{"compound": "reaction Al(acac)* → Al* + acac* on Al/Cu-terminated θ-CuAl2(101)", "system": "acac: acetylacetonate", "method": "rev-vdW-DF2", "remark": "DFT didn't follow the whole path", "Al-O distance in the transition state (breaking bond) [Å]": 2.24, "magnitude of the transition state's imaginary frequency (rigid slab) [cm-1]": 55, "net Bader charge on the adsorbate in the transition state [e]": -0.49, "zero-point correction to the forward barrier [eV]": -0.01}
{"compound": "reaction Al(acac)Cl* → AlCl* + acac* on Al/Cu-terminated η2-CuAl(001) (axes b < c < a)", "system": "acac: acetylacetonate", "method": "rev-vdW-DF2", "Al-O distance in the transition state (breaking bond) [Å]": 3.40, "magnitude of the transition state's imaginary frequency (rigid slab) [cm-1]": 19, "net Bader charge on the adsorbate in the transition state [e]": -0.92, "zero-point correction to the forward barrier [eV]": -0.03}